Computed values

Formula & Theory & Remark & Reaction energy (each species adsorbed separately) [eV] \\
\hline
the reaction CHNH2* → CNH2* + H* on Mo(321) & r²SCAN+rVV10//rev-vdW-DF2 & not checked against measurements & -0.88 \\
surface reaction cyclo[C(CH2)CCCCHCH](ads) → cyclo[C(CH)CCCCHCH](ads) + H(ads) on Ru(10-15) & r²SCAN+rVV10//rev-vdW-DF2 & not checked against measurements & 0.04 \\